With r2SCAN + SOC, we obtain for BeB2H6 [Ibam] a VB spin splitting of 0.00 meV, a k-linear spin-splitting coefficient of the valence band of 0.00 eV Å, a magnitude of the conduction-band spin splitting of 0.00 meV and a conduction-band spin-splitting coefficient α of 0.00 eV Å.
With HSE06, we obtain for Mg2HfSnO6 [R3] a computed minimum direct energy gap of 5.76 eV, a bandgap calculated with spin–orbit coupling (SOC) of 5.67 eV and a computed direct band gap with SOC of 5.74 eV.
With r²SCAN, we obtain for tetragonal La2Ir5AlB2 (lanthanum iridium aluminum boride) [P4/mbm, No. 127] an ε1 at 633 nm of 7.0 and a dielectric loss factor ε″ at 633 nm wavelength of 18.
Calculations on BaAgIn2Ga [I4mm] with r²SCAN yield an imaginary part of the interband dielectric function at 0.5 eV of 20, an imaginary part of the interband dielectric function at 0.75 eV of 15, an imaginary part of the interband dielectric function at 1 eV of 19, an imaginary part of the interband dielectric function at 1.25 eV of 25, an imaginary part of the interband dielectric function at 1.5 eV of 28 and an imaginary part of the interband dielectric function at 2 eV of 17.
Calculations on tetragonal intermetallic SrPdGa6 [P4/mmm, No. 123] with r²SCAN yield a C11 of 116 GPa, a C12 of 36.2 GPa, a C13 of 56.0 GPa, a C33 of 127 GPa, a C44 of 29.6 GPa and a C66 of 25.2 GPa.
With r²SCAN, we obtain for orthorhombic AcMnO2S [Cmcm, No. 63] an n-type DOS effective mass of 7.8 mₑ, a CB effective density of states at room temperature of 5.5e+20 per cm³, a ΔE to next CB (same spin) of 0.00 eV, a hole effective mass mh* of 3.1 mₑ, a mdh* of 6.2 mₑ and a valence band effective density of states Nv at room temperature of 3.9e+20 per cm³.
With r²SCAN, we obtain for triclinic BaAgPb2F8 (barium silver lead fluoride) [P-1, No. 2] a hole effective mass at 6° from the a* axis of 5.0 mₑ and a hole mass along an axis tilted 6° from [011] of 17 mₑ.
With r2SCAN+rVV10, we obtain for monoclinic BaCe2Si2S8 [Cc, No. 9] a nearest-neighbour Si–S distance of 2.10 angstrom, a nearest-neighbour Ce–S distance of 2.81 angstrom and a nearest-neighbour Ba–S distance of 3.04 angstrom.
Calculations on orthorhombic intermetallic MgInGa4 [Immm, No. 71] with r²SCAN yield a nearest-neighbour Ga–Ga distance of 2.57 angstrom, a nearest-neighbour Mg–Ga distance of 2.89 angstrom and a nearest-neighbour In–Ga distance of 2.94 angstrom.
Calculations on cubic Cu3Si (tricopper silicide) [Pm-3n, No. 223] with r²SCAN yield a bulk modulus of 164 GPa.
Calculations on Sc6Pd5Sb [Cmmm] with r²SCAN yield a Sb 5p electron count per atom (filled states) of 4.0 and a Sb 5p-band center vs. EF (occupied states) of -3.69 eV.
Calculations on tetragonal CsYTe4 (cesium yttrium telluride) [P4/nbm, No. 125] with r2SCAN+rVV10 yield an electric field gradient Vzz at Cs of -5.87 ×10²¹ V/m², an EFG asymmetry (Cs) of 0.00, a magnitude of the Cs quadrupole coupling constant of 0.487 MHz, a highest Cs NQR frequency of 0.104 MHz, an electric field gradient Vzz at Y of 1.97 ×10²¹ V/m² and an EFG asymmetry (Y) of 0.00.